First-principles data

Crystal, Space group, System, Theory, Remark, Result
PdWS2Se2, P-3m1, -, rev-vdW-DF2, -, atomic volume 19 Å3/atom
AuZrF6, "Fm-3m, cubic", -, SOGGA, -, D(E) averaged from about 0.2 eV below to about 0.2 eV above EF 0.718 states/eV per atom
C4H10N4S2, "P-1, triclinic", at 4 GPa, CAM-B3LYP, -, theoretical Eg (direct) 7.725 eV
Cs2Pt4SeS5, Cm, -, HSE06, -, atomic volume 27 Å3/atom
Al3Cd4AgBa2, "P-4m2, tetragonal", -, PBEsol+D3(BJ), -, theoretical bandgap energy 0.0 eV
KGeO2H, "Cmcm, orthorhombic", -, mBJ, doubtful, mh* (harmonic average over directions) 2.865 m0
Ti2ZrHfTe8, "P2/m, monoclinic", "-2.25% uniaxial strain along [100], other dimensions held", r2SCAN+D3(BJ), -, ⟨dNN⟩ 2.791 Å; shortest Zr–X distance (X in the first shell) 2.846 Å; longest Zr–X distance (X = first-shell neighbor) 2.873 Å
Hg3Cd5Se6Te2, "R3m, rhombohedral", -, Stillinger-Weber (force field), without LO-TO splitting, maximum zone-center phonon frequency (no LO-TO splitting) 249 1/cm